According to HISS, the Va<sub>O</sub>–Va<sub>O</sub> center in monoclinic HfO<sub>2</sub> in #14 (on the O site with 3 Hf neighbours at a mean 2.08 Å and the O site with 3 Hf neighbours at a mean 2.08 Å, net spin 1 μB at charge +3 and 0 μB at charge +2) (remark: the pair isn't bound at some charges; from an extrapolated curve; such barriers missed their lab check, and real ones can be far lower) has a classical capture barrier from the configuration-coordinate curves (electron capture at charge +3) of 0.68 eV. According to DD-r2SCAN, an Al<sub>Si</sub> center in β-SiC (net spin 1 μB at charge 0 and 0 μB at charge -1) (remark: from an extrapolated curve; such barriers missed their lab check, and real ones can be far lower) has a classical capture barrier from the configuration-coordinate curves (hole capture at charge -1) of 0.01 eV and a Marcus capture barrier (hole capture at charge -1) of 0.00 eV. At the DFT-HSE06 level, a Se<sub>O</sub> center in m-ZrO<sub>2</sub> (on the O site with 3 Zr neighbours at a mean 2.09 Å, net spin 0 μB at charge +2 and 1 μB at charge +1, in a metastable form at charge +2) (remark: it has rearranged away from the named sites; one charge is never the lowest (negative U); from an extrapolated curve; such barriers missed their lab check, and real ones can be far lower) shows a classical capture barrier from the configuration-coordinate curves (electron capture at charge +2) of 0.10 eV.